First-principles data

- Σ3 (11-1)/(-1-15)[1-10] asymmetric tilt grain boundary in fcc Cu, pulled along its normal at 0 K with the lateral lattice held, 39-site bicrystal 2.5 Å across at its narrowest with boundaries 14 Å apart, 450 eV cutoff, strain counted from the clean bicrystal's length: r2SCAN distance between the Cu-Cu neighbours that the load stretches most (at 0% strain) 2.74 Å, radius of the largest void, to the nearest nucleus (at 0% strain) 1.8 Å